Calculated properties

Crystal	System	Functional	Remark	Quadrupole coupling C_Q of ¹⁷O [MHz]
amorphous InGaZnO$_{4}$ cooled from the melt at 270 K/ps	O atom (bonded to 3 In and 1 Ga at 1.87 to 2.32 Å), quenched, defect-free, sample ID 8	LAK on r²SCAN geometries	such values missed their lab check; a learned potential made the glass	-2.65